r²SCAN+U run on NiCo3O8 (space group C2/m) finished: me* (15° from [10−1]) = 0.91 m_0, me* (21° from [101]) = 2.3 m_0, electron m* (∥ b) = 2.9 m_0